Simulation summary

half-Heusler HfPtGe (F-43m); r2SCAN; density of states effective mass for electrons: 2.3 mₑ; effective density of states in the conduction band at 300 K: 8.8e+19 cm^-3; splitting between the lowest and second-lowest conduction bands: 0.67 eV; effective mass (holes): 0.57 mₑ; effective hole mass for density of states calculations: 2.2 mₑ; effective density of states in the valence band at 300 K: 8.3e+19 cm^-3
monoclinic C10H14Cl2F5N3Ti (C2/c); r2SCAN+rVV10; density of states effective mass for electrons: 14 mₑ; effective density of states in the conduction band at 300 K: 1.3e+21 cm^-3; splitting between the lowest and second-lowest conduction bands: 0.00 eV; effective mass (holes): 3.9 mₑ; effective hole mass for density of states calculations: 6.4 mₑ; effective density of states in the valence band at 300 K: 4e+20 cm^-3
monoclinic NH4CuPO4·H2O (P21/c); r2SCAN+rVV10; density of states effective mass for electrons: 13 mₑ; effective density of states in the conduction band at 300 K: 1.2e+21 cm^-3; gap to the next-higher conduction band in the same spin channel: 0.05 eV; energy separation to the opposite-spin conduction band minimum: 0.08 eV; effective mass (holes): 28 mₑ; hole eff. mass (in-plane): 19 mₑ
orthorhombic rubidium cobalt titanium sulfide Rb2CoTiS4 (Fddd); r2SCAN+rVV10; density of states effective mass for electrons: 6.5 mₑ; effective density of states in the conduction band at 300 K: 4.2e+20 cm^-3; gap to the next-higher conduction band in the same spin channel: 0.00 eV; effective mass (holes): 4.4 mₑ; effective hole mass for density of states calculations: 5.9 mₑ; effective density of states in the valence band at 300 K: 3.6e+20 cm^-3
triclinic C8H8Cl2CuNO2 (P-1); r2SCAN+rVV10; density of states effective mass for electrons: 8.0 mₑ; effective density of states in the conduction band at 300 K: 5.6e+20 cm^-3; splitting between the lowest and second-lowest conduction bands: 0.01 eV; effective hole mass for density of states calculations: 19 mₑ; effective density of states in the valence band at 300 K: 2.1e+21 cm^-3; energy offset between the first and second valence bands: 0.19 eV
NaOH·4H2O (P212121); r2SCAN+rVV10; density of states effective mass for electrons: 0.53 mₑ; effective density of states in the conduction band at 300 K: 9.7e+18 cm^-3; splitting between the lowest and second-lowest conduction bands: 0.63 eV; effective mass (holes): 19 mₑ; effective hole mass for density of states calculations: 19 mₑ; effective density of states in the valence band at 300 K: 2.1e+21 cm^-3
Na4AgBr5 (R-3m); r2SCAN+rVV10; density of states effective mass for electrons: 0.40 mₑ; effective density of states in the conduction band at 300 K: 6.3e+18 cm^-3; splitting between the lowest and second-lowest conduction bands: 1.00 eV; effective mass (holes): 3.0 mₑ; effective hole mass for density of states calculations: 4.8 mₑ; effective density of states in the valence band at 300 K: 2.7e+20 cm^-3
triclinic calcium silver fluoride CaAg4F6 (P1); r2SCAN; density of states effective mass for electrons: 0.57 mₑ; effective density of states in the conduction band at 300 K: 1.1e+19 cm^-3; splitting between the lowest and second-lowest conduction bands: 2.94 eV; effective mass (holes): 8.6 mₑ; effective hole mass for density of states calculations: 12 mₑ; effective density of states in the valence band at 300 K: 1e+21 cm^-3
triclinic C15H14F2N2Si (P-1); r2SCAN+rVV10; density of states effective mass for electrons: 8.2 mₑ; effective density of states in the conduction band at 300 K: 5.9e+20 cm^-3; splitting between the lowest and second-lowest conduction bands: 0.12 eV; effective mass (holes): 15 mₑ; effective hole mass for density of states calculations: 12 mₑ; effective density of states in the valence band at 300 K: 1e+21 cm^-3
monoclinic lead indium thorium telluride PbIn2ThTe4 (P2/m); r2SCAN+rVV10; density of states effective mass for electrons: 2.3 mₑ; effective density of states in the conduction band at 300 K: 9e+19 cm^-3; splitting between the lowest and second-lowest conduction bands: 0.18 eV; effective mass (holes): 0.31 mₑ; effective hole mass for density of states calculations: 0.47 mₑ; effective density of states in the valence band at 300 K: 8e+18 cm^-3
monoclinic LaK2SbTe4 (P2/m); r2SCAN+rVV10; density of states effective mass for electrons: 0.42 mₑ; effective density of states in the conduction band at 300 K: 6.8e+18 cm^-3; splitting between the lowest and second-lowest conduction bands: 0.77 eV; effective mass (holes): 0.88 mₑ; effective hole mass for density of states calculations: 1.5 mₑ; effective density of states in the valence band at 300 K: 4.5e+19 cm^-3
trigonal TiYSbO6 (P312); r2SCAN; density of states effective mass for electrons: 1.3 mₑ; effective density of states in the conduction band at 300 K: 3.9e+19 cm^-3; splitting between the lowest and second-lowest conduction bands: 0.58 eV; effective mass (holes): 4.7 mₑ; effective hole mass for density of states calculations: 15 mₑ; effective density of states in the valence band at 300 K: 1.4e+21 cm^-3